{"compound": "unsupported 12-cation-layer (101) slab cleaved from ferroelectric o-ZrO₂ (Pca21)", "system": "P ∥ c, OH⁻(ads) on the P+ face and H⁺(ads) on the P− face, 1 of each per 37 Å² cell", "method": "r2SCAN+rVV10", "remark": "not checked against measurements", "Δd_7,8/d_bulk (cation layers counted from the positive-polarization face) [%]": -0.3, "Δd_8,9/d_bulk (cation layers counted from the positive-polarization face) [%]": 0.6, "Δd_9,10/d_bulk (cation layers counted from the positive-polarization face) [%]": -1.5, "Δd_10,11/d_bulk (cation layers counted from the positive-polarization face) [%]": 5.1, "Δd_11,12/d_bulk (cation layers counted from the positive-polarization face) [%]": -10.5}
{"compound": "unsupported 12-cation-layer (101) slab cleaved from ferroelectric o-HfO₂ (Pca21)", "system": "P ∥ c, OH⁻(ads) on the P+ face and H⁺(ads) on the P− face, 1 of each per 36 Å² cell", "method": "r2SCAN+rVV10", "remark": "not checked against measurements", "Δd_7,8/d_bulk (cation layers counted from the positive-polarization face) [%]": -0.4, "Δd_8,9/d_bulk (cation layers counted from the positive-polarization face) [%]": 0.6, "Δd_9,10/d_bulk (cation layers counted from the positive-polarization face) [%]": -1.5, "Δd_10,11/d_bulk (cation layers counted from the positive-polarization face) [%]": 5.4, "Δd_11,12/d_bulk (cation layers counted from the positive-polarization face) [%]": -11.0}
{"compound": "slab model of the antipolar orthorhombic Pbca Hf₀.₅Zr₀.₅O₂ (011) surface (free-standing, 8 cation layers)", "system": "indices defined for lattice constants 10.0, 5.2, 5.1 Å, hafnium and zirconium occupying alternate planes, nothing adsorbed", "method": "r2SCAN+rVV10", "remark": "this method missed its lab check", "interlayer relaxation between cation layers 7 and 8 relative to the bulk (numbered from the surface with the higher vacuum level) [%]": -10.3}